DFT results

formula	symmetry	case	method	remark	result
NbWS₄	-	two-dimensional structure, +2% in-plane uniaxial strain perpendicular to the shortest lattice vector	r²SCAN	-	density of states within about 0.2 eV of the Fermi level 0.405 states/eV per atom
K₂AgCoF₆	#225	+1% (001) biaxial strain	PBEsol	doubtful: the cells may differ in a second way, such as a distortion that only some of them made, so their differences needn't come from the stated change	density of states within about 0.2 eV of the Fermi level 0.946 states/eV per atom; spin polarisation near the Fermi level -70.86 %; largest spin moment on one atom 2.741 μB
HgSn₄S₂Te₃	#107	under an applied pressure of 1 GPa	LDA	-	density of states within about 0.2 eV of the Fermi level 0.264 states/eV per atom
Hf₄CN₃	#139	under an applied pressure of 16 GPa	LDA	-	density of states within about 0.2 eV of the Fermi level 0.248 states/eV per atom
Cr2VAs2I2	C2/m	-1% biaxial strain in the (001) plane	PBEsol	-	density of states within about 0.2 eV of the Fermi level 0.440 states/eV per atom; spin polarisation near the Fermi level 33.68 %; largest spin moment on one atom 2.893 μB; energy relative to the unstrained cell 1.223 meV/atom; mean in-plane stress, positive in tension -0.843 GPa
AuPdSn2	P-3m1	on the lattice of AuInSn2	LDA	-	density of states within about 0.2 eV of the Fermi level 0.463 states/eV per atom; mean Fermi velocity 7.936 10⁵ m/s
rhombohedral Bi	#166	-	r²SCAN+rVV10	doubtful	density of states within about 0.2 eV of the Fermi level 0.058 states/eV per atom
Nb₂CoNi	#47	-	r²SCAN	-	density of states within about 0.2 eV of the Fermi level 1.009 states/eV per atom; mean Fermi velocity 3.817 10⁵ m/s
fluorite-type CoSi2	Fm-3m	+1.6% biaxial strain in the (001) plane, other dimensions held	vdW-DF2	-	density of states within about 0.2 eV of the Fermi level 0.446 states/eV per atom; mean Fermi velocity 6.277 10⁵ m/s; energy relative to the unstrained cell 6.120 meV/atom; mean in-plane stress, positive in tension 4.157 GPa
TaNb₂C₃	#71	-	r²SCAN+rVV10	-	density of states within about 0.2 eV of the Fermi level 0.319 states/eV per atom
Mo₂CoNi	#47	-	WC	-	density of states within about 0.2 eV of the Fermi level 0.828 states/eV per atom; mean Fermi velocity 3.320 10⁵ m/s
TaSi₂	#70	-	r²SCAN	-	density of states within about 0.2 eV of the Fermi level 0.234 states/eV per atom
TaNb₂W₄Al	#123	-	LDA (VWN)	-	density of states within about 0.2 eV of the Fermi level 0.869 states/eV per atom
CuAl₂	#225	constrained to the PtAl₂ lattice	WC+SOC	-	density of states within about 0.2 eV of the Fermi level 0.302 states/eV per atom; mean Fermi velocity 11.05 10⁵ m/s
AlTaP₂Cl₂	#10	-	PBEsol	doubtful	density of states within about 0.2 eV of the Fermi level 0.485 states/eV per atom
SbFeNi₂O₆	#146	-1% (0001) biaxial strain	PBE	doubtful	density of states within about 0.2 eV of the Fermi level 0.249 states/eV per atom; spin polarisation near the Fermi level -99.07 %
LiInTa2N4	I-4m2	-	PBEsol	-	density of states within about 0.2 eV of the Fermi level 0.283 states/eV per atom
TiSTe	#186	-	LDA	doubtful	density of states within about 0.2 eV of the Fermi level 0.613 states/eV per atom
Fe₅Pt₃Ni₂	#123	-	PBEsol	-	density of states within about 0.2 eV of the Fermi level 0.742 states/eV per atom; spin polarisation near the Fermi level -47.83 %; largest spin moment on one atom 2.784 μB
Fe3Ni3C2	C2	-4.5% uniaxial strain along [001], other dimensions held	PBEsol	-	density of states within about 0.2 eV of the Fermi level 0.805 states/eV per atom; spin polarisation near the Fermi level -29.47 %; largest spin moment on one atom 1.729 μB; energy relative to the unstrained cell 23.36 meV/atom; uniaxial stress, positive in tension -17.26 GPa
VNbCB	#160	-	BLYP	doubtful: the average over energy may be far from the value at the Fermi level itself, and can even change the other way	density of states within about 0.2 eV of the Fermi level 0.495 states/eV per atom
Ta₃Ti	#65	-	PBEsol	-	density of states within about 0.2 eV of the Fermi level 1.669 states/eV per atom; mean Fermi velocity 3.326 10⁵ m/s
CoNi₃Ge₂Si₂	#6	-	TPSS	-	density of states within about 0.2 eV of the Fermi level 0.296 states/eV per atom
NaPbSi	P63/mmc	-	LDA	doubtful	density of states within about 0.2 eV of the Fermi level 0.455 states/eV per atom
TaWC	#12	-	PBE	-	density of states within about 0.2 eV of the Fermi level 0.368 states/eV per atom
Pd₂Ni₂SiGe₃	#6	(001) in-plane biaxial strain of -3%, no out-of-plane cell relaxation	r²SCAN+rVV10	-	density of states within about 0.2 eV of the Fermi level 0.307 states/eV per atom
WMo2CrN4	P-3m1	-	PBE	-	density of states within about 0.2 eV of the Fermi level 0.461 states/eV per atom
NiCu2Zn	P4/mmm	-	PBEsol	-	density of states within about 0.2 eV of the Fermi level 0.289 states/eV per atom; mean Fermi velocity 6.225 10⁵ m/s
MoMnN	I-4m2	-	PBE	-	density of states within about 0.2 eV of the Fermi level 0.576 states/eV per atom; spin polarisation near the Fermi level 28.34 %; largest spin moment on one atom 2.494 μB
costibite CoSbS	-	(100) in-plane biaxial strain of -3%, no out-of-plane cell relaxation	PBEsol	doubtful	density of states within about 0.2 eV of the Fermi level 0.107 states/eV per atom
CrAs	#62	-	PBE	doubtful	density of states within about 0.2 eV of the Fermi level 0.443 states/eV per atom
MgHfH₃	#63	-	AM05	doubtful: the k-mesh, or the interpolation on it, may be too coarse	density of states within about 0.2 eV of the Fermi level 0.238 states/eV per atom